Computed values

## reaction MoHCp(CO)3(g) + 5 NH3(g) → Mo(s) + 5 HCN(g) + 3 CO(g) + 8 H2(g)
r2SCAN+rVV10//rev-vdW-DF2 results
remark: this method missed its lab check, putting depositions too far uphill
ΔE_elec of reaction: 14.24 eV
reaction Gibbs energy at 200 °C with all gaseous species at partial pressures of 1 bar: 5.80 eV
reaction Gibbs energy at 300 °C with all gaseous species at partial pressures of 1 bar: 4.44 eV
reaction Gibbs energy at 400 °C with all gaseous species at partial pressures of 1 bar: 3.06 eV

## Ru(CH2CHCHCH2)(CO)3(g) + 3/4 CH3CH(CH3)OH(g) = Ru(s) + 3/4 CH3C(CH2)OH(g) + 1/4 CH2CHCHCH2(g) + 3 CH2CO(g)
rev-vdW-DF2 results
remark: this method missed its lab check, putting depositions too far uphill
ΔE_elec of reaction: 3.43 eV
reaction Gibbs energy at 200 °C with all gaseous species at partial pressures of 1 bar: 1.41 eV
reaction Gibbs energy at 300 °C with all gaseous species at partial pressures of 1 bar: 1.04 eV
reaction Gibbs energy at 400 °C with all gaseous species at partial pressures of 1 bar: 0.67 eV